Relaxed structures from a DFT study of cleavage through a sheet of interstitial B in the (111) plane of Ir (Fm-3m); 3.91 B per nm² or 1 per 4 primitive cells of the plane, neutral cell, cut between atomic planes 2.22 Å apart

They can include metastable forms, forms that only their symmetry keeps from distorting, and reference structures, such as a clean host or a free molecule. Many lattices were held, and may come from another functional. Learned potentials proposed many of the starting structures, and made any amorphous part.

A slab (1 B and 28 Ir atoms), relaxed in r2SCAN with the first 4 atoms held:
29
Lattice="5.4355 0 0 2.7177 4.7073 0 0 0 25.8" pbc="T T F"
Ir 1.36 0.784 12.907
Ir 4.077 0.784 12.907
Ir 2.719 3.138 12.907
Ir 5.436 3.138 12.907
Ir 1.358 0.784 6.303
Ir 4.079 0.784 6.303
Ir 2.719 3.139 6.303
Ir 5.436 3.138 6.305
Ir 2.719 1.569 8.46
Ir 5.436 1.571 8.468
Ir 4.079 3.921 8.468
Ir 6.793 3.921 8.468
Ir 0.001 0 10.674
Ir 2.719 0.002 10.678
Ir 1.361 2.352 10.678
Ir 4.076 2.352 10.678
Ir 2.719 1.569 15.141
Ir 5.436 1.578 15.127
Ir 4.085 3.918 15.127
Ir 6.787 3.918 15.127
Ir 0.001 0 17.285
Ir 2.718 0 17.356
Ir 1.36 2.353 17.356
Ir 4.077 2.353 17.356
Ir 5.436 3.138 19.506
Ir 1.318 0.76 19.595
Ir 4.119 0.76 19.595
Ir 2.718 3.186 19.595
B 2.719 1.569 20.802

A slab (1 B and 28 Ir atoms), relaxed in r2SCAN with the first 4 atoms held:
29
Lattice="5.4355 0 0 2.7177 4.7073 0 0 0 25.8" pbc="T T F"
Ir 1.359 0.785 12.907
Ir 4.077 0.785 12.907
Ir 2.718 3.138 12.907
Ir 5.436 3.138 12.907
Ir 1.359 0.784 6.306
Ir 4.077 0.785 6.302
Ir 2.719 3.139 6.306
Ir 5.435 3.139 6.306
Ir 2.719 1.569 8.466
Ir 5.435 1.569 8.466
Ir 4.077 3.923 8.47
Ir 6.795 3.924 8.466
Ir 0 0 10.678
Ir 2.718 0 10.678
Ir 1.359 2.354 10.672
Ir 4.077 2.353 10.678
Ir 2.711 1.573 15.126
Ir 5.443 1.573 15.126
Ir 4.077 3.923 15.147
Ir 6.795 3.915 15.126
Ir 2.729 0.006 17.337
Ir 5.425 0.006 17.337
Ir 4.077 2.341 17.337
Ir 1.359 2.354 17.352
Ir 4.077 0.785 19.487
Ir 1.359 0.724 19.585
Ir 2.771 3.168 19.585
Ir 5.384 3.168 19.585
B 1.359 2.354 20.754

A periodic cell of the crystal with a sheet of the guest (Ir28B), relaxed in r2SCAN:
{"group": "R-3m", "cell": {"a": 5.435, "c": 47.352}, "sites": [["B", "3b", 0, 0, 0.5], ["Ir", "3a", 0, 0, 0], ["Ir", "6c", 0, 0, 0.1426], ["Ir", "6c", 0, 0, 0.2864], ["Ir", "6c", 0, 0, 0.4267], ["Ir", "9e", 0, 0.5, 0], ["Ir", "18h", 0.0003, 0.5001, 0.7137], ["Ir", "18h", 0.0029, 0.5014, 0.5728], ["Ir", "18h", 0.0134, 0.5067, 0.8598]]}
